With DFT (LDA), we obtain for Zr4IrPtNi2Ge8 (space group Cm, No. 8) (remark: doubtful: it includes the strain energy of another functional's geometry) a formation energy referenced to the Pm phases of Zr2PtNiGe4 and Zr2IrNiGe4 of -3.089 meV/atom.